DFT results

With DFT-r2SCAN, we obtain for In2GaAlO6 in P-6m2 a formation energy of -2.26 eV per atom.
Calculations on TiCrN in Cmmm, #65 with DFT-PBE yield a formation energy of -0.87 eV per atom.
With DFT (LDA), we obtain for ordered Mg₀.₅Zn₀.₅O in P4̄m2, #115 a formation energy of -2.30 eV per atom.
With PBE+D3(BJ), we obtain for BiSbTe₃ in C2/m, #12 (56% unlike-species pairs, C2/m ordering) a formation energy of -0.17 eV per atom.
With PET-OMat-S (machine-learned potential), we obtain for Pt7Cu3 in C2 a formation energy of -0.07 eV per atom.
Calculations on Li₄NbO₄ in I4/m, #87 with DFT-PBE yield a formation energy of -2.13 eV per atom.
With vdW-DF-cx, we obtain for Ba₂LaRuO₆ in C2/m, #12 a formation energy of -2.67 eV per atom.
Calculations on Li₃Zn₂Bi₂ in C2/m, #12 with DFT-PBEsol yield a formation energy of -0.30 eV per atom.